Within r²SCAN, Zr2MnGe2 [C2/m, monoclinic] (remark: metallic, and in good metals electrons carry most of the heat) is found to have a bulk over shear modulus of 1.54, a longitudinal sound speed of 5.69 km/s, a transverse sound speed of 3.36 km/s, a mean sound speed of 3.72 km/s, a Debye temperature of 424 K and a minimum lattice thermal conductivity of 1.0 W/(m K).